{"compound": "ordered Hf₀.₅Zr₀.₅O₂", "space_group": "Cmmm", "system": "W substituting for Zr (W(Zr))", "method": "DFT-r2SCAN", "remark": "the spin is unsure", "μ_W in the PAW sphere at defect charge state q = -3 [μ_B]": 0.94}
{"compound": "normal spinel magnesium aluminum oxide", "system": "W substituting for Al (W(Al))", "method": "DFT-r2SCAN", "remark": "the spin is unsure", "μ_W in the PAW sphere at defect charge state q = +1 [μ_B]": 1.70, "μ_W in the PAW sphere at defect charge state q = 0 [μ_B]": 2.52, "μ_W in the PAW sphere at defect charge state q = -1 [μ_B]": 1.69}